Computed values

formula, case, theory, remark, result
"NH₂/NH-terminated β-Si₃N₄(0001) (6.0 and 6.0 nm⁻², respectively)", "reaction N-H* + SiMe(OMe)3 → N-SiMe(OMe)2* + MeOH (first ligand exchange), 1.50 nm² cell", r²SCAN+rVV10, charges from the smooth valence density, q_Bader(reacting N) at the TS -1.90 e; q_Bader(reacting H) at the TS 0.56 e; q_Bader(reacting Si) at the TS 3.05 e; q_Bader(reacting O) at the TS -1.24 e
"bare tetragonal W2N(001), of the β-Mo2N type", "etch step *W + *NH2 + HF(g) → *W-F + NH3(g) (HF turning NH2 into NH3; once the site has reacted with 2 HF), 1.46 nm² cell", r²SCAN+rVV10, "the surface is metastable, as it has a lower form", Bader charge of the reacting N at the TS -1.34 e; Bader charge of the reacting F at the TS -0.76 e; Bader charge of the reacting H at the TS 0.66 e